## SrNb2O6 [C2/m]
PBEsol results
low-frequency dielectric constant: 15.5
experiment: SrNb2O6 (P21/c): static permittivity = 20.1 (ceramic, at 6.5 GHz)

## Pt4S5Te3 [P3m1]
r2SCAN+rVV10 results
N(E) within ~0.4 eV of EF: 0.213 states/eV per atom